Calculated properties

Mg2Cd4SeTe5 (space group P3m1, no. 156) / HSE06 / calculated smallest direct gap: 1.478 eV / hole mass (harmonic mean over directions): 0.324 m_e
Al4CS2O2 (space group Cmc21) / LDA / hole mass (harmonic mean over directions): 0.657 m_e / highest zone-centre vibration of the computed cell: 845.9 cm⁻¹
TaNi5 (space group Cmmm), -1.5% biaxial strain in the (001) plane / r2SCAN (remark: without LO-TO splitting) / highest zone-center phonon: 285 cm⁻¹
Cu2CdSnTe4 (space group I-42m, no. 121), uniaxial strain ε = +2.25% along [100] / GAM / energy relative to the unstrained cell: 1.384 meV/atom / uniaxial stress, positive in tension: 0.656 GPa
CsHO (space group Cmc21), +1.5% biaxial strain in the (001) plane / r2SCAN+D3(BJ) / static dielectric constant: 11.4
CsIF6 (space group R-3m) / HISS+SOC / calculated band gap: 5.29 eV
Ga2Al2As3Sb (space group C2, no. 5), (001)-plane biaxial strain: -1% / GFN1-xTB (tight binding) / energy relative to the unstrained cell: 1.296 meV/atom / mean in-plane stress, positive in tension: -0.867 GPa
ZnBiS2Cl (space group C2/m, no. 12) / HSE06 / volume: 22.0 Å³ per atom